## In7P6As in R3m, No. 160
PET-OMAD-S (machine-learned potential) results
modulus of rigidity (Hill average): 30.49 GPa
polycrystalline Young's modulus (Hill): 78.80 GPa
C11: 111.2 GPa
C12: 42.69 GPa
C13: 35.62 GPa
C33: 118.2 GPa

## Ta2Pt2SiGe in Pm, No. 6
r2SCAN results
D_calc: 14.95 g cm⁻³
average nearest-neighbor distance ⟨d_NN⟩: 2.525 Å
mean interatomic distance between germanium and its 11 nearest neighbouring atoms: 2.799 Å
mean interatomic distance between silicon and its 11 nearest neighbouring atoms: 2.787 Å

## Zn4S2SeTe in P-4m2, No. 115, As_S, sublattice concentration 1/8
r2SCAN results
substitutional energy: 2.16 eV

## Pb2As3O6Br in P21/m, No. 11, S_Br, sublattice concentration 1/4
r²SCAN+rVV10 results
net spin magnetic moment per cell: 1 μ_B
largest atomic spin magnetic moment: 0.777 μ_B

## anorpiment (diarsenic trisulfide), Cd_As (site 1 of 4), sublattice concentration 1/16
r²SCAN+D3(BJ) results
remark: doubtful: it includes the strain energy of another functional's geometry
substitutional energy: 0.81 eV

## CuZn3Ga in Cmcm, No. 63, (010) face, 23.0 Å slab
PET-MAD-S 1.6 (machine-learned potential) results
specific surface energy: 0.96 J/m^2

## Cd5HgTe6 in P1, No. 1, Mn_Cd (site 4 of 5), sublattice concentration 1/10
LDA results
remark: doubtful: it includes the strain energy of another functional's geometry
substitutional energy: 0.96 eV

## FePt4Zn in P4/mmm, No. 123, (110) face, 7.7 Å slab
HSE03 results
theoretical E_gap: 0.00 eV

## La6GeSe5 in C2/m, No. 12, (010) face, 6.4 Å slab
r²SCAN+SOC results
remark: doubtful: it includes the strain energy of another functional's geometry
specific surface energy: 0.86 J/m^2

## ilmenite cadmium metastannate in R-3, No. 148, neutral Cd_Sn, periodic cell with 40 atoms
PBEsol results
theoretical largest eigenvalue gap in the neighborhood of the Fermi level: 0.713 eV
theoretical occupied-unoccupied gap: 0.283 eV
observed: undoped CdSnO3 (ilmenite, R-3): band gap = 3.07 eV

## Ti2NbIn in Fm-3m, No. 225, (110) face, 11.6 Å slab
PBEsol results
electronic DOS in a window of about ±0.2 eV centered on the Fermi energy: 1.170 states/eV per atom

## HfTa4Nb2C7 in C2/m, No. 12, neutral Ta_Nb, 28-atom cell, chemical potentials of the pure elements
PET-OMAD-S (machine-learned potential) results
ΔE_f: -0.11 eV

## FePt3Au2 in C2/m, No. 12
PBEsol results
formation enthalpy: -0.02 eV/atom

## platinum digermanide in Fm-3m, No. 225, (311) face, 9.0 Å slab
r2SCAN results
specific surface energy: 0.91 J/m^2

## Ni3Sn4 in R-3m, (10-11) surface, 10.5 Å film
optB86b-vdW results
vacuum work function: 4.53 eV

## MnCo3B2 in Fmm2, No. 42, (110) face, 3.6 Å slab
MACE-MPA-0 (machine-learned potential) results
specific surface energy: 2.40 J/m^2